{"formula": "O vacancy decorated with 2 H atoms near the amorphous Al2O3/amorphous InGaZn4O7 interface", "case": "0.1 Å deep in a-Al2O3, measured from interface 1", "xc": "TASK", "remark": "one site in one model; shallow levels aren't counted; the passivant doesn't stay bonded at the defect", "equilibrium charge state for EF = E_VBM of a-InGaZn4O7 [e]": 4, "equilibrium charge state at EF = EC in a-InGaZn4O7 [e]": 2}
{"formula": "Zn vacancy containing 2 extra H near the interface of an amorphous HfO2 film on amorphous InGaZn4O7", "case": "2.2 Å deep in a-InGaZn4O7, measured from interface 1", "xc": "r2SCAN meta-GGA", "remark": "one site in one model; shallow levels aren't counted; the passivant doesn't stay bonded at the defect; the defect moves or rebonds away from this site; includes a wider rearrangement of the stack", "equilibrium charge state for EF = E_VBM of a-InGaZn4O7 [e]": 3, "equilibrium charge state at EF = EC in a-InGaZn4O7 [e]": 0.00}